Calculated properties

| Crystal | Symmetry | Functional | Wavelength at the reflectance minimum [nm] | R_min at the reflectivity dip [%] |
|---|---|---|---|---|
| Ni3Mg2P | P6_3/mmc | DFT-r2SCAN | 550 | 45 |